1. amorphous InGaZnO4 quenched at 3 K/ps, In atom (with a share of the trapped electrons; neighbours O at 2.09, 2.31, 2.35 and 2.45 Å; nearest metal Ga at 2.82 Å; 1.87 Å from the defect) at an O vacancy (charge 0; the missing O was bonded to 1 In and 2 Ga; nearest metals Ga at 1.7 Å, In at 1.9 Å, Ga at 2.4 Å, In at 3.3 Å and Ga at 3.4 Å): LAK on r2SCAN geometries (remark: such values missed their lab check, which had only other elements; a learned potential made the glass) ¹¹⁵In NMR quadrupolar coupling parameter C_Q -335 MHz, electric field gradient asymmetry parameter 0.55